crystal	system	method	remark	result
amorphous InGaZnO₄ generated with a cooling rate of 270 K/ps	14 O atoms (those within 4 Å of the defect) at interstitial H (charge -1; as H on metal; nearest metals Ga at 1.8 Å, Zn at 1.8 Å, Zn at 2.0 Å, Ga at 2.7 Å and In at 3.5 Å)	r2SCAN	not checked against measurements; a learned potential made the glass; usually not the lowest form at this charge; without the cell's charged background, about 0.2 eV higher per unit of positive charge	initial-state contribution to the mean oxygen 1s binding-energy shift from the same atoms in the absence of the defect -0.13 eV
a-SiO₂ (4.1 OH/nm²)	Mo(CO)6 adsorbed on a full inhibitor layer of pivalic acid (bound by tBuCOOH + OH* → C5H9O2* + H2O; 2.8 per nm²), less one molecule per cell,, surface cell area 1.45 nm²	optB88-vdW//r²SCAN+rVV10	not checked against measurements; one patch of a glass that a learned potential made; the slab has a lower form	energy change on adsorption of the intact molecule (negative if bound) -0.92 eV
(-111)-oriented monoclinic HfO₂ after surface hydroxylation (2.3 × 10¹⁴ terminal and 2.3 × 10¹⁴ bridging OH groups/cm²)	surface Hf atom (bonded to 6 O, and to O of the adsorbate; 1.6 Å below the adsorbate-free surface's top heavy atom; one of 2 alike) beside the adsorbed product of the step O-H* + Hf(OiPr)4 → O-Hf(OiPr)3* + iPrOH, at a coverage of 0.76/nm²	HSE06 ΔSCF on r²SCAN+rVV10 geometries	its lab check passed, but had no case like this; its calibration, in a metal, may not carry over; the product may have lower forms; less sure for a transition metal in a compound	Hf 4f7/2 binding energy (referenced to the vacuum level of the adsorbate-free surface, calibrated to one measured line) 21.48 eV